Calculated properties

Au diffusion along the Σ5 (310)[001] symmetric tilt grain boundary in fcc Cu; PBEsol (remark: the same calculation in r2SCAN missed its lab check); energy of substitutional Au relative to the lowest-energy Au configuration there 0.00 eV; energy of substitutional Au paired with an Cu-site vacancy, relative to the lowest-energy Au state there 0.69 eV; energy of the Au interstitial/interstitialcy relative to the lowest-energy Au configuration there 0.28 eV